| formula | symmetry | theory | result |
|---|---|---|---|
| rock salt HRu | - | DFT-PBE | net magnetization 0.00 Bohr magnetons per atom |
| Na$_2$O$_3$Pt | C2/c | DFT-PBE | crystal density 6.93 g/cm^3; decomposition energy (negative if stable) 145 meV/atom; cohesive energy 3.86 eV/atom |
| Ca$_2$N$_4$Y$_2$Zn | I4/mmm | hybrid DFT (HSE06) | calculated band gap E$_g$ 1.35 eV |
| Ag$_2$TiZr$_2$ | I4/mmm | DFT (r2SCAN) | crystal density 7.64 g/cm^3; decomposition energy (negative if stable) 56 meV/atom; cohesive energy 4.40 eV/atom; electronic density of states at the Fermi level N(E$_F$) 0.88 per eV per atom |
| AuLuO$_2$ | R$\bar{3}$m | hybrid DFT (HSE06) | E$_f$ -2.28 eV/atom |
| GeLiNaO$_3$ | P2$_1$ | DFT (r2SCAN) | net magnetization 0.00 Bohr magnetons per atom |
| Ag2YbEuSb2 | P3m1, trigonal | DFT (r2SCAN) | maximum atomic magnetic moment μ$_{max}$ 6.90 μ_B; saturation magnetization 0.53 T; magnitude of the spin polarisation P at the Fermi energy 58 %; ferromagnetic stabilization energy relative to the lowest competing magnetic order 1 meV per magnetic atom |
| CdNa$_2$S$_2$ | Ibam | r2SCANh | cell volume per atom 23.6 A^3/atom |
| CeO$_6$Ta$_2$ | P$\bar{1}$ | DFT-PBE | cell volume per atom 14.4 A^3/atom |
| CuCrSe2 | P63mc | DFT (r2SCAN) | calculated band gap E$_g$ 0.22 eV |
| KSrHgSb | F-43m | r2SCAN+rVV10 | E$_f$ -0.77 eV/atom |
| GeNiTi | P6$_3$/mmc | DFT (r2SCAN) | net magnetization 0.24 Bohr magnetons per atom |
| AlBO$_4$Sr | P$\bar{6}$ | DFT (r2SCAN) | calculated band gap E$_g$ 4.77 eV |
| K2Si5S11 | P1 | r2SCAN+rVV10 | net magnetization 0.00 Bohr magnetons per atom |
| ThCr2Si2-type BaRu2As2 | I4/mmm | DFT (r2SCAN) | cell volume per atom 21.5 A^3/atom |
| Pb2MnSiO6 | C2/c | r2SCAN+U | net magnetization 0.00 Bohr magnetons per atom |